According to r2SCAN, BeSe [No. 216] (in tension along [110], other stresses relaxed) has a length of the most stretched Be–Se bond at 0% tensile strain of 2.238 Å, a length of the most stretched Be–Se bond at 1% tensile strain of 2.247 Å, a length of the most stretched Be–Se bond at 2.5% tensile strain of 2.261 Å, a length of the most stretched Be–Se bond at 5% tensile strain of 2.285 Å, a length of the most stretched Be–Se bond at 7.5% tensile strain of 2.312 Å and a length of the most stretched Be–Se bond at 10% tensile strain of 2.340 Å.